First-principles data

When rock salt TlI is calculated with AM05, the shear modulus (Hill average) is 7.32 GPa, the Young's modulus (Hill average) is 19.36 GPa, the elastic constant C11 is 44.94 GPa, the elastic constant C12 is 4.74 GPa and the elastic constant C44 is 3.13 GPa.
We ran PBE on SnCaO2S (space group P4/mmm, no. 123) (keeping the CaTiO2S lattice) and found that its shear modulus (Hill average) is 72.99 GPa, its Young's modulus (Hill average) is 192.0 GPa, its elastic constant C11 is 423.4 GPa, its elastic constant C12 is 140.8 GPa and its elastic constant C13 is 71.54 GPa.